First-principles data

We ran r²SCAN+D3(BJ) on a neutral vacant bismuth site in sodium bismuth titanate (NaBiTi2O6) (R3) (40-atom cell, μ_i = μ_i(pure element)) (remark: doubtful: it includes the strain energy of another functional's geometry) and found that its E_form is 5.94 eV.